First-principles data

Task: estimate the DFT-PBEsol result for a (111)-oriented surface of C [Fd-3m, cubic] (8.2-Å-thick slab passivated with hydrogen).
Answer: surface energy referenced to the bulk and molecular H2 -0.945 J m⁻²

Q: What does PBE+D3(BJ) give for the (101) surface of ZnGa2S4 [I-42m] (18.6 Å film)?
A: The calculated min. direct gap is 2.048 eV.

Q: What does DFT-PBE give for SnPbSi4Ge6 [Cm, monoclinic] (remark: doubtful: it includes the strain energy of another functional's geometry)?
A: The formation energy per atom is 0.12 eV/atom.

Q: What does PBE+D3 give for C substituting for N (site 3 of 8) in ordered Ga0.5Al0.5N [Pm, monoclinic] (12.5% C substitution)?
A: The calculated widest band gap in the vicinity of the Fermi level is 1.423 eV and the calculated ε(lowest unoccupied) − ε(highest occupied) is 0.000 eV.

Task: estimate the DFT-PBE result for a (10-10)-oriented surface of vanadium niobium carbide VNbC2 [R-3m, rhombohedral] (thickness t = 4.4 Å).
Answer: average nearest-neighbor distance 2.008 Å, extent of the slab's atomic coordinates along the surface normal 3.839 Å and shortest interatomic distance 1.879 Å

Task: estimate the PET-OMAD-S (machine-learned potential) result for Hf3CN2 [I4/mmm, tetragonal] (remark: without LO-TO splitting).
Answer: ω_max(Γ) 600 1/cm

Q: What does DFT-PBEsol give for the strontium lead fluoride SrPbF4 [R-3m, rhombohedral]?
A: The static relative permittivity is 15.9.

Q: What does DFT-PBEsol give for the (11-20) surface of InGaPSb [P3m1] (4.2 Å film)?
A: The electron affinity is 3.75 eV.

Task: estimate the r2SCAN+rVV10 result for Sb substituting for Sn (next to 1 S and 5 Se) in TiSn2SSe5 [Cm, monoclinic] (substitution level 1/6) (remark: doubtful: it includes the strain energy of another functional's geometry).
Answer: substitution energy E_sub 0.60 eV

Task: estimate the WC result for the Fe-Ni compound Fe3Ni2 [R-3m, rhombohedral].
Answer: magnetization M 1.87 μB per atom
Experimentally, Fe0.6Ni0.4 (alloy, Fm-3m) has a saturation moment per atom of 1.82 μB.

Task: estimate the DFT-PBE result for Al substituting for Si in titanium ruthenium silicide TiRuSi [Pnma, orthorhombic] (25% Al substitution) (remark: doubtful: the average over energy may be far from the value at the Fermi level itself, and can even change the other way).
Answer: density of states N(E) averaged over approximately E_F ± 0.4 eV 0.586 states/eV per atom

Task: estimate the DFT-PBEsol result for a (010)-oriented surface of Si2N2O [Cmc21, orthorhombic] (thickness t = 8.3 Å).
Answer: calculated min. direct gap 3.080 eV